Computed values

the aqueous cleavage of the In-O bond of In(OH)2(H2O)-OSn(OH)3 (a cluster model of an oxide of In, Ga, Zn or Sn, such as IGZO or ITO) by HF2⁻ (3 additional explicit water molecules, 1 M etchant, pathway in which the metal first binds the incoming group) was studied in PBE0-D3(BJ)/SMD//B3LYP-D4 (remark: this method missed its lab check; the change with temperature is unreliable; rough, as its top isn't a saddle; the metal has fewer neighbors than in many solids, so may react far more easily than its film; the metal may hold too few waters; ωB97M-V's barriers on metals are below measured ones; forms with a further bridge, which can be much lower, were left out), where its log10(k_Eyring/s⁻¹) per bond at 80 °C with 1 mol/L etchant equals 8.5.
A native Al interstitial (Al_i) in AlHf in Cmcm, #63 (in an interstitial hole (non-split), lowest formation energy among the sites found) was studied in DFT-r2SCAN, where its relaxation volume in a 96-site supercell equals 20.2 Å³.